| compound | symmetry | functional | result |
|---|---|---|---|
| In4Te2SeS | Pm | MACE-MPA-0 (machine-learned potential) | G_VRH 9.28 GPa; Young's modulus E in the Hill approximation 23.29 GPa; Poisson's ratio (Voigt–Reuss–Hill average) 0.255; v_L (polycrystal) 2.271 km s⁻¹; aggregate shear-wave velocity V_S 1.303 km s⁻¹; Θ_D (elastic) 136.7 K |
| CrPt3Si4 | R3 | PET-OMat-S (machine-learned potential) | G_VRH 46.12 GPa; Young's modulus E in the Hill approximation 127.8 GPa; c11 236.2 GPa; c12 163.3 GPa; c13 150.3 GPa; c33 286.2 GPa |